{"compound": "amorphous Ga-Zn mixed oxide with a molar Ga-to-Zn ratio of 5:1", "system": "O atom (bonded to 2 Ga and 1 Zn; 2.59 Å from the defect) at an O vacancy with one H 2.1 Å away (charge -1; as H on metal; the missing O was bonded to 3 Ga; the metals nearest to the vacant site are Ga at 1.5 Å, Ga at 1.7 Å, Ga at 2.5 Å, Ga at 3.5 Å and Zn at 3.5 Å)", "method": "HSE06 on r2SCAN geometries", "remark": "such values missed their lab check; a learned potential made the glass; metals trap two of the electrons", "¹⁷O NMR quadrupolar coupling parameter C_Q [MHz]": 5.23}
{"compound": "In-Ga-Zn oxide (amorphous, 2:3:1 metal atomic ratio)", "system": "O atom (of a hydroxyl; neighbours Zn at 2.18 Å (which has 6 O), In at 2.20 Å (3 O), In at 2.28 Å (6 O); H at 1.001 Å; 1.0 Å from the defect) at interstitial H (charge -1; as a hydroxyl; nearest metals Zn at 2.2 Å, In at 2.4 Å, In at 2.6 Å, In at 2.8 Å and Ga at 3.3 Å)", "method": "HSE06 on r2SCAN geometries", "remark": "such values missed their lab check; a learned potential made the glass; metals trap two of the electrons, and in HSE06 such forms are almost never as stable as charge +1", "¹⁷O NMR quadrupolar coupling parameter C_Q [MHz]": -4.06, "quadrupole asymmetry parameter η": 0.82}
{"compound": "In-Ga-Zn oxide (amorphous, 2:1:3 metal atomic ratio)", "system": "O atom (bonded to 1 In, 1 Ga and 2 Zn; 2.46 Å from the defect) at an O vacancy with one H 2.6 Å away (charge -1; as H on metal; the missing O was bonded to 3 In and 1 Zn; the metals nearest to the vacant site are In at 1.8 Å, Zn at 2.3 Å, In at 2.3 Å, In at 2.6 Å and Zn at 2.8 Å)", "method": "HSE06 on r2SCAN geometries", "remark": "such values missed their lab check; a learned potential made the glass; it may ionize in a larger cell; metals trap two of the electrons, and in HSE06 such forms are almost never as stable as charge +1", "¹⁷O NMR quadrupolar coupling parameter C_Q [MHz]": 3.13}
{"compound": "amorphous In-Zn mixed oxide with a molar In-to-Zn ratio of 2:1", "system": "O atom (bonded to 3 In and 1 Zn; 2.75 Å from the defect) at interstitial H (charge -1; as a hydroxyl; nearest metals In at 2.4 Å, In at 2.7 Å, In at 2.7 Å, In at 2.8 Å and Zn at 2.8 Å)", "method": "r2SCAN meta-GGA", "remark": "such values missed their lab check; a learned potential made the glass; the structure isn't a minimum in HSE06; it may ionize in a larger cell; metals trap two of the electrons, and in HSE06 such forms are almost never as stable as charge +1", "¹⁷O NMR quadrupolar coupling parameter C_Q [MHz]": 1.85, "quadrupole asymmetry parameter η": 0.79}